Simulation summary

Crystal & Space group & Case & Functional & G₀W₀(HSE06) fundamental gap [eV] & Minimum spin-conserving direct band gap (HSE06+G0W0) [eV] & Exchange splitting of the conduction band minimum from G0W0 on top of HSE06 [eV] & Exchange splitting of the valence band maximum from G0W0 on top of HSE06 [eV] \\
\hline
MgMn2SnO6 & R3 & start: HSE06 & G0W0@HSE06 & 1.53 & 1.65 & 1.10 & 2.81 \\
CaMn$_2$As$_2$ & P-3m1, #164 & start: HSE06 & G0W0@HSE06 & 1.30 & 2.27 & 0.00 & 0.00 \\